Simulation summary

Ca2CdAs2 (space group Cmc21), (100) surface, 8.6 Å film | HSE06 | E<sub>surf</sub>: 0.9 J/m²
Fe<sub>2</sub>PtAl<sub>3</sub> intermetallic (space group #123), (110) face, film 8.2 angstroms in thickness | SOGGA (remark: doubtful: it includes the strain energy of another functional's geometry) | E<sub>surf</sub>: 2.2 J/m²
(010) AgBaSbSe<sub>3</sub> surface (space group #11), film 4.2 angstroms in thickness | HISS+SOC (remark: doubtful: it includes the strain energy of another functional's geometry) | E<sub>surf</sub>: 0.3 J/m²
MgPt<sub>2</sub>Zn<sub>2</sub>Ga<sub>2</sub> intermetallic (space group #166), (11-20) face, film 8.6 angstroms in thickness | PBEsol | E<sub>surf</sub>: 1.2 J/m²
YScAg<sub>4</sub> intermetallic (space group #65), (100) face, film 5.1 angstroms in thickness | HSE06 (remark: doubtful: it includes the strain energy of another functional's geometry) | E<sub>surf</sub>: 1.0 J/m²
Zr<sub>4</sub>ZnGa intermetallic (space group #124), (101) face, film 6.1 angstroms in thickness | PBEsol | E<sub>surf</sub>: 1.8 J/m²
(110) Zn<sub>2</sub>OS surface (space group #122), film 8.7 angstroms in thickness | SevenNet-0 (machine-learned potential) | E<sub>surf</sub>: 0.5 J/m²
rubidium manganese iodide Rb<sub>2</sub>MnI<sub>6</sub> (space group #225), (111) face, film 6.4 angstroms in thickness | PBEsol | E<sub>surf</sub>: 0.1 J/m²
In2Te3 (space group R-3c), (0001) surface, 6.7 Å film | PET-OMAD-S (machine-learned potential) | E<sub>surf</sub>: 0.1 J/m²
Hf2Se (space group P63/mmc), (10-10) surface, 11.8 Å film | optB86b-vdW (remark: doubtful: it includes the strain energy of another functional's geometry) | E<sub>surf</sub>: 2.3 J/m²
Ti2TaMn3 (space group P4/mmm), (110) surface, 6.3 Å film | PBEsol | E<sub>surf</sub>: 2.9 J/m²
(110) Pb<sub>4</sub>GeTe<sub>5</sub> surface (space group #79), film 7.1 angstroms in thickness | HSE06 | E<sub>surf</sub>: 0.2 J/m²